1. diamond-cubic Ge [Fd-3m], Pd on Ge's site, at the measured lattice, charge -2: DFT-r2SCAN (remark: such values missed their lab check; the ground state's spin is unsure; one k-point can split like atoms by about 0.3 eV) Ge 2p BE shift vs. the defect-free crystal in the initial-state approximation (single atom 2.4 Å from the defect centre, 3rd highest in value of 3 environments at this distance) -1.09 eV, mean initial-state Ge 2p binding energy shift from the pristine crystal for 2 atoms at 2.4 Å from the defect centre, 2nd highest in value of 3 inequivalent sets there -0.97 eV, germanium 2p initial-state core-level shift (CLS) in binding energy with respect to the pristine crystal, for the one atom with the highest value among 3 inequivalent types 2.4 Å from the center of the defect -0.57 eV, initial-state contribution to the Ge 2p XPS binding-energy shift from the pristine crystal, averaged over 2 atoms 3.8 Å from the defect centre -0.36 eV, initial-state contribution to the Ge 2p XPS binding-energy shift from the pristine crystal, averaged over 2 atoms 3.9 Å from the defect centre -0.52 eV, Ge 2p BE shift vs. the defect-free crystal in the initial-state approximation (single atom 4.0 Å from the defect centre, 3rd highest in value of 3 environments at this distance) -0.60 eV